Calculated properties

Compound & System & Method & Remark & ⁶⁷Zn C_Q [MHz] & η (EFG) \\
\hline
amorphous InGaZnO4 of low density (5.53 g/cm³) & Zn atom (bonded to 5 O at 1.95 to 2.31 Å), defect-free, quenched sample 2 & r²SCAN & such values missed their lab check; a learned potential made the glass & -22.7 & 0.62 \\